Simulation summary

## otherwise H-covered Si(110), reaction Si2H6(g) → Si2H5* + H* (dissociative adsorption) at two top atoms that surface each other across a trough (bare Si and bare Si), 1.25 nm² cell
r2SCAN+rVV10 results
ZPE(TS) − ZPE(adsorbed state): -0.06 eV
ZPE contribution to the saddle-point energy relative to the separated reactants: -0.06 eV
ZPE contribution to the adsorption energy of the precursor state before reaction: 0.00 eV
ZPE contribution to the overall reaction energy, from the separated reactants to the product: 0.06 eV

## gas-phase reaction Hf(OMe)4 + HF → HfF(OMe)3 + MeOH
transition-state theory on r2SCAN-D4//PBE0-D3(BJ) results
remark: not checked against measurements; the saddle lies below the separated products; the reactants first form a complex; the barrier from the reactants' complex may be much higher; at the collision or kT/h limit
log10 of the pseudo-first-order rate constant in s⁻¹ at 100 Pa of co-reactant and 300 °C: 6.9
log10 of the pseudo-first-order rate constant in s⁻¹ at 100 Pa of co-reactant and 400 °C: 6.9

## cubic InAs (F-43m), (111) coherent twin boundary, rotation-type twin, normal tensile strain ε⊥ = 3%, enthalpy at the fixed stress of that strain
r2SCAN results
expansion normal to the fault plane: 0.001 Å
fault-induced potential step ΔV (electron potential energy), crossing towards the cation face: 0.008 eV

## cubic RuAl (Pm-3m), C interstitial defect (C_i)
RPBE + defect scattering theory results
remark: not checked against measurements
Δρ0/c in the dilute limit: 3.53 μΩ cm per at.%

## free-standing θ-Al2O3(001) slab (C2/m) with 6 cation layers, Miller indices referred to a 11.8 × 2.9 × 5.6 Å cell, 2×1 surface cell, 2 H2O adsorbed per 34 Å² cell on each surface
LDA on r2SCAN+rVV10 geometries results
remark: not checked against measurements; sensitive to the arrangement of H
magnitude of the vacuum-level step across the film: 0.00 eV

## amorphous InGaZnO4, O vacancy (charge +1; the missing O was bonded to 2 In, 1 Ga and 1 Zn; nearest metals Zn at 2.2 Å, In at 2.2 Å, In at 2.4 Å, Ga at 2.8 Å and Zn at 3.2 Å)
HSE06 results
remark: not checked against measurements; a learned potential made the glass; it may ionize in a larger cell
excess energy over the mean of the next higher and next lower charge states (positive means never the ground state): 1.22 eV

## alpha-quartz SiO2 (P3_221), S–C defect pair (SO–CSi), charge +1, C1 symmetry, local vibrational mode: the 2nd highest of 2
HSE06 at r2SCAN's lattice results
remark: its lab check passed, but had no case like this
ω_harm: 1533 1/cm

## gas-phase ion-pair formation e⁻ + ZrMeF2 → ZrMeF⁺ + F⁻ + e⁻
r2SCAN-D4//ωB97X-D3(BJ) results
remark: not checked against measurements
thermodynamic threshold energy at 0 K: 10.28 eV

## clean Mo(110) surface, reaction C4H10O3P* → C4H10O2P* + O* at a full inhibitor layer of butylphosphonic acid (bound by BuPO3H2 → PC4H10O3* + ½ H2; 5.9 per nm²), supercell area of 1.54 nm²
transition-state theory on optB88-vdW//r2SCAN+rVV10 results
remark: r2SCAN+rVV10 missed its lab check on layers' densities and losses; a structure isn't fully relaxed; other bonds change too
Arrhenius parameter Ea for the forward rate constant at 250 °C: 1.44 eV
log10 of the forward rate constant in s⁻¹ at 250 °C: -0.4
log10 of the one-way (forward) rate per site in s⁻¹ at 250 °C, with no reverse reaction: -0.4

## hexagonal TaN (P-6m2), freestanding 0.43-nm-thick (0001)-oriented thin film, 3 atomic layers, Ta-terminated on both sides, T = 300 K, transport along [1-100]
r2SCAN results
remark: not checked against measurements; magnetic here, unlike the bulk, perhaps spuriously; functionals differ widely on its moments
Sharvin conductance per unit width: 6.76 G₀/nm
ballistic Landauer conductance per cross-sectional area G/A: 1.21 ×10¹⁵ S/m²
ballistic conductance per area normalized to the bulk value: 33.8
conductivity relative to bulk at the same constant relaxation time: 30.2
percentage of ballistic conductance carried by majority-spin electrons: 26 %

## substitutional Co on the Te site in freestanding 2H-MoTe2 monolayer
dielectric-dependent range-separated hybrid r2SCAN results
thermodynamically stable charge state with the Fermi level at mid-gap: 0.00 e
maximum stable defect charge q_max: 1 e
most negative stable charge state: -1 e

## amorphous In-Zn-O with In:Zn = 1:1, Zn atom (bonded to 4 O; 2.52 Å from the defect) at interstitial H (charge -1; as a hydroxyl; nearest metals Zn at 2.5 Å, Zn at 2.5 Å, Zn at 2.6 Å, In at 2.6 Å and In at 2.6 Å)
LAK on r2SCAN geometries results
remark: such values missed their lab check; a learned potential made the glass; metals trap two of the electrons, and in HSE06 such forms are almost never as stable as charge +1
⁶⁷Zn quadrupolar coupling constant C_Q: 17.1 MHz